r2SCAN with independent particles and HSE06's gap, at long wavelengths run on monoclinic Li₂O₃Zr (space group C2/c), gap: HSE06, wavelength: 589, thickness: 500 finished: independent-particle refractive index in the long-wavelength limit = 1.92, long-wavelength birefringence in the independent-particle approximation = 0.064